Calculated properties

| compound | space group | case | theory | remark | result |
|---|---|---|---|---|---|
| cubic RhMn3N | Pm-3m | - | r2SCAN | doubtful | DOS near E_F (about ±0.2 eV) 1.267 states/eV per atom |
| monoclinic NiPdRu2Si4 | Pm | - | PBEsol | doubtful | DOS near E_F (about ±0.2 eV) 0.211 states/eV per atom |
| cubic NbTiSrBaO6 | F-43m | - | PBE | - | DOS near E_F (about ±0.2 eV) 0.206 states/eV per atom |
| Bi2S2Te | I4/mmm | at 2 GPa | PBE+D3(BJ) | doubtful | DOS near E_F (about ±0.2 eV) 0.090 states/eV per atom |
| trigonal MoNbSSe3 | P3m1 | biaxially strained by +1% in the (0001) plane, cell otherwise fixed | rev-vdW-DF2 | - | DOS near E_F (about ±0.2 eV) 0.470 states/eV per atom; E_strained − E_unstrained 2.460 meV/atom; average in-plane stress (tensile positive) 2.059 GPa |
| hexagonal MoC | P6_3/mmc | - | PBEsol | - | DOS near E_F (about ±0.2 eV) 0.374 states/eV per atom; mean carrier speed at the Fermi energy 4.292 10⁵ m/s |
| monoclinic OsWP4 | Cm | - | RPBE | - | DOS near E_F (about ±0.2 eV) 0.163 states/eV per atom |
| trigonal TaNbN2 | P-3m1 | - | LDA | - | DOS near E_F (about ±0.2 eV) 0.260 states/eV per atom; mean carrier speed at the Fermi energy 4.743 10⁵ m/s |
| SrPdGa3 | Cmcm | +2% uniaxial strain along [100] | LDA | - | DOS near E_F (about ±0.2 eV) 0.313 states/eV per atom |
| trigonal HfNbSTe3 | P3m1 | - | LAK | - | DOS near E_F (about ±0.2 eV) 0.494 states/eV per atom |
| rutile WO2 | P4_2/mnm | (001) biaxial strain, ε = -2.4% | LDA | doubtful | DOS near E_F (about ±0.2 eV) 0.285 states/eV per atom |
| CsCl-type HgLi | Pm-3m | - | PBE | - | DOS near E_F (about ±0.2 eV) 0.313 states/eV per atom; mean carrier speed at the Fermi energy 11.61 10⁵ m/s; G_Hill 17.59 GPa; isotropic Young's modulus in the Voigt–Reuss–Hill (VRH) scheme 44.76 GPa; elastic stiffness constant C11 46.91 GPa; elastic stiffness constant C12 25.76 GPa |
| tetragonal NbTaVC3 | I4mm | - | PBE | - | DOS near E_F (about ±0.2 eV) 0.409 states/eV per atom |
| trigonal SnCdAs2 | P3m1 | pressure: 2 GPa | PBE | - | DOS near E_F (about ±0.2 eV) 0.184 states/eV per atom; mean carrier speed at the Fermi energy 3.264 10⁵ m/s |
| AlCu | R-3m | - | PBE | - | DOS near E_F (about ±0.2 eV) 0.310 states/eV per atom; mean carrier speed at the Fermi energy 9.481 10⁵ m/s |
| tetragonal BiFe2KAs | I4mm | (100) biaxial strain, ε = +2.25% | PBEsol | - | DOS near E_F (about ±0.2 eV) 0.476 states/eV per atom; spin polarisation of the electronic states near the Fermi level 14.63 %; largest atomic spin magnetic moment 1.953 Bohr magnetons; average in-plane stress (tensile positive) -0.164 GPa |